Au4 Ba1 K1 (P6/mmm) by r2SCAN => lowest principal value of ρe-ph at 300 K from the r2SCAN functional 14.81 μΩ-cm, ratio of the largest to the smallest principal resistivity calculated with r2SCAN 3.73, r2SCAN electron-phonon resistivity at 77 K in the Ziman approximation 4.50 μΩ-cm, r2SCAN relative temperature coefficient of the electron-phonon resistivity, d(ln ρ)/dT, at 300 K 0.34 % per K, Drude relaxation time at 300 K 14.6 fs, r2SCAN plasma frequency 4.14 eV
Ca2 N2 Ni1 Rh1 (Pmmm) by r2SCAN => lowest principal value of ρe-ph at 300 K from the r2SCAN functional 3.60 μΩ-cm, ratio of the largest to the smallest principal resistivity calculated with r2SCAN 25.26, r2SCAN electron-phonon resistivity at 77 K in the Ziman approximation 0.95 μΩ-cm, phonon-limited (1/ρ)(dρ/dT) at T = 300 K 0.41 % per K, r2SCAN Drude scattering time τ at 300 K 29.4 fs, r2SCAN plasma frequency 4.99 eV
ZrRuSb (F-43m) by r2SCAN => lowest principal value of ρe-ph at 300 K from the r2SCAN functional 62.81 μΩ-cm, ratio of the largest to the smallest principal resistivity calculated with r2SCAN 1, r2SCAN electron-phonon resistivity at 77 K in the Ziman approximation 10.64 μΩ-cm, r2SCAN relative temperature coefficient of the electron-phonon resistivity, d(ln ρ)/dT, at 300 K 0.356 % per K, r2SCAN Drude scattering time τ at 300 K 4.6 fs, r2SCAN plasma frequency 4.10 eV
NaCl-type ThS by r2SCAN => lowest principal value of ρe-ph at 300 K from the r2SCAN functional 11.41 μΩ-cm, ratio of the largest to the smallest principal resistivity calculated with r2SCAN 1, r2SCAN electron-phonon resistivity at 77 K in the Ziman approximation 2.26 μΩ-cm, r2SCAN relative temperature coefficient of the electron-phonon resistivity, d(ln ρ)/dT, at 300 K 0.35 % per K, Drude relaxation time at 300 K 12.6 fs, r2SCAN plasma frequency 5.83 eV
Pt1 V7 (Pm3̄) by r2SCAN => lowest principal value of ρe-ph at 300 K from the r2SCAN functional 56.88 μΩ-cm, ratio of the largest to the smallest principal resistivity calculated with r2SCAN 1, r2SCAN electron-phonon resistivity at 77 K in the Ziman approximation 6.08 μΩ-cm, r2SCAN relative temperature coefficient of the electron-phonon resistivity, d(ln ρ)/dT, at 300 K 0.38 % per K, r2SCAN Drude scattering time τ at 300 K 5.8 fs, r2SCAN plasma frequency 3.85 eV
β-MoGe2 (I4/mmm) by r2SCAN => lowest principal value of ρe-ph at 300 K from the r2SCAN functional 19.61 μΩ-cm, ratio of the largest to the smallest principal resistivity calculated with r2SCAN 1.66, r2SCAN electron-phonon resistivity at 77 K in the Ziman approximation 2.88 μΩ-cm, r2SCAN relative temperature coefficient of the electron-phonon resistivity, d(ln ρ)/dT, at 300 K 0.383 % per K, r2SCAN Drude scattering time τ at 300 K 39.2 fs, r2SCAN plasma frequency 2.16 eV
C49 TiSi₂ (Cmcm) by r2SCAN => lowest principal value of ρe-ph at 300 K from the r2SCAN functional 13.06 μΩ-cm, ratio of the largest to the smallest principal resistivity calculated with r2SCAN 2.86, r2SCAN electron-phonon resistivity at 77 K in the Ziman approximation 1.02 μΩ-cm, r2SCAN relative temperature coefficient of the electron-phonon resistivity, d(ln ρ)/dT, at 300 K 0.438 % per K, r2SCAN Drude scattering time τ at 300 K 26.0 fs, r2SCAN plasma frequency 3.32 eV [measured: TiSi2 (Fddd): plasma energy 4.2 eV (optical)]
B1 Ir3 Sc1 (Pm3̄m) by r2SCAN => lowest principal value of ρe-ph at 300 K from the r2SCAN functional 28.22 μΩ-cm, ratio of the largest to the smallest principal resistivity calculated with r2SCAN 1, r2SCAN electron-phonon resistivity at 77 K in the Ziman approximation 5.47 μΩ-cm, r2SCAN relative temperature coefficient of the electron-phonon resistivity, d(ln ρ)/dT, at 300 K 0.35 % per K, Drude relaxation time at 300 K 10.4 fs, r2SCAN plasma frequency 4.08 eV
La2 P1 Se1 (R3̄m) by r2SCAN => lowest principal value of ρe-ph at 300 K from the r2SCAN functional 20.16 μΩ-cm, ratio of the largest to the smallest principal resistivity calculated with r2SCAN 1.19, r2SCAN electron-phonon resistivity at 77 K in the Ziman approximation 3.45 μΩ-cm, r2SCAN relative temperature coefficient of the electron-phonon resistivity, d(ln ρ)/dT, at 300 K 0.361 % per K, r2SCAN Drude scattering time τ at 300 K 14.3 fs, r2SCAN plasma frequency 4.01 eV
Al5 Pd1 (I4/mcm) by r2SCAN => lowest principal value of ρe-ph at 300 K from the r2SCAN functional 9.72 μΩ-cm, ratio of the largest to the smallest principal resistivity calculated with r2SCAN 2.55, resistivity due to phonon scattering at 77 K, calculated with Ziman's formula 1.95 μΩ-cm, r2SCAN relative temperature coefficient of the electron-phonon resistivity, d(ln ρ)/dT, at 300 K 0.386 % per K, r2SCAN Drude scattering time τ at 300 K 14.8 fs, r2SCAN plasma frequency 4.50 eV
rock-salt ZrC by r2SCAN => lowest principal value of ρe-ph at 300 K from the r2SCAN functional 18.17 μΩ-cm, ratio of the largest to the smallest principal resistivity calculated with r2SCAN 1, r2SCAN electron-phonon resistivity at 77 K in the Ziman approximation 0.92 μΩ-cm, phonon-limited (1/ρ)(dρ/dT) at T = 300 K 0.50 % per K, r2SCAN Drude scattering time τ at 300 K 25.9 fs, r2SCAN plasma frequency 3.22 eV
Nb2 Os1 Tc1 (Fm3̄m) by r2SCAN => lowest principal value of ρe-ph at 300 K from the r2SCAN functional 28.56 μΩ-cm
Be1 La1 Si3 Th1 (C222₁) by r2SCAN => lowest principal value of ρe-ph at 300 K from the r2SCAN functional 26.17 μΩ-cm
Re1 Si1 Zr1 (P6̄2m) by r2SCAN => lowest principal value of ρe-ph at 300 K from the r2SCAN functional 26.62 μΩ-cm, ratio of the largest to the smallest principal resistivity calculated with r2SCAN 2.75, r2SCAN electron-phonon resistivity at 77 K in the Ziman approximation 4.96 μΩ-cm, r2SCAN relative temperature coefficient of the electron-phonon resistivity, d(ln ρ)/dT, at 300 K 0.394 % per K, Drude relaxation time at 300 K 20.5 fs, r2SCAN plasma frequency 2.27 eV
ScNiZnAl (F-43m) by r2SCAN => lowest principal value of ρe-ph at 300 K from the r2SCAN functional 24.61 μΩ-cm, ratio of the largest to the smallest principal resistivity calculated with r2SCAN 1, r2SCAN electron-phonon resistivity at 77 K in the Ziman approximation 4.23 μΩ-cm, r2SCAN relative temperature coefficient of the electron-phonon resistivity, d(ln ρ)/dT, at 300 K 0.36 % per K, r2SCAN Drude scattering time τ at 300 K 11.5 fs, r2SCAN plasma frequency 4.16 eV
In2 Mg2 Sr1 (I4/mmm) by r2SCAN => lowest principal value of ρe-ph at 300 K from the r2SCAN functional 17.93 μΩ-cm, ratio of the largest to the smallest principal resistivity calculated with r2SCAN 1.1, r2SCAN electron-phonon resistivity at 77 K in the Ziman approximation 3.66 μΩ-cm, r2SCAN relative temperature coefficient of the electron-phonon resistivity, d(ln ρ)/dT, at 300 K 0.351 % per K, r2SCAN Drude scattering time τ at 300 K 10.6 fs, r2SCAN plasma frequency 4.92 eV